First-principles data

K3Bi3TeS2Se3 (Cm) by GGA-PBEsol (remark: doubtful) -> total (electronic + ionic) dielectric constant 34
Lu2AsBi (R-3m) by optB86b-vdW -> density of states within about 0.2 eV of the Fermi energy 0.188 states/eV per atom, ⟨vF⟩ 6.916 10⁵ m/s
CsRb2BiF6 (#146), +1% (0001) biaxial strain, out-of-plane dimension fixed by r²SCAN+SOC -> strain energy 1.056 meV per atom, direction-averaged in-plane stress σip (positive for tension) 0.702 GPa
Sr2YAuO6 (#225) by MACE-MPA-0 (machine-learned potential) -> polycrystalline P-wave velocity 5.649 km/s, transverse wave speed cT in a polycrystalline solid 2.867 km/s, θD^el 391.9 K